1. tetragonal Al4NiCo5Ti2 (space group No. 139), uniaxial strain ε = +1% along [001]: hybrid DFT (HSE06) N(E) within ~0.4 eV of E_F 0.453 states/eV per atom, strain energy per atom 1.060 meV atom⁻¹, tension-positive uniaxial stress 1.732 GPa